Calculated properties

According to r2SCAN+rVV10, the etch step *TiF3 + HF(g) → *TiF3-F + H (on 1 OH) (HF splitting its H-F bond; once the site has reacted with 3 HF) on bare anatase TiO2(001) (1.28 nm² cell) (remark: the surface is metastable, as it has a lower form) has a Bader charge of the reacting O atom in the activated complex of -1.18 e, a Bader charge of the reacting Ti atom in the activated complex of 2.46 e, a Bader charge of the reacting F atom in the activated complex of -0.78 e and a Bader charge of the reacting H atom in the activated complex of 0.73 e.
At the r2SCAN+rVV10 level, the etch step (*O)2SiF2 + HF(g) → (*O)SiF3 + *OH (HF breaking the Si-O back bond; once the site has reacted with 1 HF) on amorphous SiO2 with 4.1 F per nm² (at the Si that starts bonded to F at 1.56, F at 1.57, O at 1.60 and O at 1.60 Å, whose 1.60 Å bond breaks, 1.45 nm² cell) (remark: one patch of a glass that a learned potential made; one site of one small amorphous model; the surface is metastable, as it has a lower form; charges from the smooth valence density) shows a Bader charge Q_B (reacting O, TS) of -1.56 e, a Bader charge Q_B (reacting Si, TS) of 3.28 e, a Bader charge Q_B (reacting F, TS) of -0.78 e and a Bader charge Q_B (reacting H, TS) of 0.70 e.
According to r2SCAN+rVV10, the etch step *AlF2 + HCl(g) → *AlF2-Cl + H (on 1 O) (HCl splitting its H-Cl bond) on fluorinated (0001) surface of α-Al2O3, with terminal and bridging F at 5.1 and 5.1 nm⁻² respectively (1.37 nm² surface cell) (remark: charges from the smooth valence density) has a Bader charge Q_B (reacting O, TS) of -1.56 e, a Bader charge Q_B (reacting Al, TS) of 2.50 e, a Bader charge Q_B (reacting Cl, TS) of -0.54 e and a Bader charge Q_B (reacting H, TS) of 0.47 e.
According to r2SCAN+rVV10, the reaction O-H* + O-WF5* → (O)2WF4* + HF (later ligand exchange; following O-H* + WF6 → O-WF5* + HF; the grafted W is bonded to two O of the surface) on hydroxylated monoclinic-phase HfO2(-111) at 2.3 terminal plus 2.3 bridging OH per nm² (1.31 nm² supercell) (remark: charges from the smooth valence density) has an atoms-in-molecules (Bader) charge on the reacting oxygen in the activated complex of -1.27 e, an atoms-in-molecules (Bader) charge on the reacting hydrogen in the activated complex of 0.74 e, an atoms-in-molecules (Bader) charge on the reacting tungsten in the activated complex of 3.19 e and an atoms-in-molecules (Bader) charge on the reacting fluorine in the activated complex of -0.80 e.